Calculated properties

crystal  symmetry  case  functional  result
orthorhombic BaSe$_{3}$Ti  #38  -  r²SCAN  formation energy -1.66 eV per atom
monoclinic Al$_{2}$As$_{3}$GaInP  #6  (001)-plane biaxial strain: +1%  MS2  volume per atom 23.8 Å³ per atom
RuNi4Si10  Immm  -  GGA-PBE  density 4.979 g cm⁻³; average nearest-neighbor distance 2.350 angstrom; lattice parameter a 3.861 angstrom; unit-cell parameter b 5.481 angstrom; unit cell dimension c 19.44 angstrom; mean bond length between the Ru site and its 8 nearest neighbours 2.433 angstrom
Ru5Ir3Ag2  Cmmm  -  GGA-PBE  volume per atom 14.7 Å³ per atom